amorphous InGaZnO4 quenched at 270 K/ps, In atom (bonded to 5 O; to 6 O without the defect; 2.82 Å from the defect) at an O vacancy (charge +2; the missing O was bonded to 2 In and 1 Ga; nearest metals Ga at 2.1 Å, In at 2.4 Å, In at 2.8 Å, Ga at 3.5 Å and In at 3.8 Å)
functional: DFT-r2SCAN
remark: not checked against measurements; a learned potential made the glass; includes a lasting rearrangement of the glass; without the cell's charged background, about 0.2 eV higher per unit of positive charge; with the core hole its sign may differ
initial-state In 1s binding-energy shift (relative to its element's mean in the defect-free film): 0.07 eV
initial-state In 1s binding-energy shift (relative to the same atom without the defect): 0.60 eV